Computed values

According to HSE06, Rb2SiS3 (space group C2/m) has a κ_L along a at 300 K (HSE06, BTE) of 0.52 W/(m·K), a lattice contribution to the thermal conductivity along b at 300 K (Boltzmann transport, HSE06 hybrid functional) of 0.53 W/(m·K), a lattice part of the thermal conductivity parallel to c at 300 K (Boltzmann transport theory, HSE06 hybrid DFT) of 0.43 W/(m·K), a phonon mean-free-path at a normalised accumulated thermal conductivity of 0.5 at 300 K (Peierls–Boltzmann equation, HSE06) of 6.4 nm, a κ_L,avg (300 K, isotopically pure, BTE, HSE06) of 0.50 W/(m·K) and a relative weight of the four-phonon channel in the scattering of phonons that carry heat, from HSE06-based Boltzmann transport at 300 K of 27.5 %.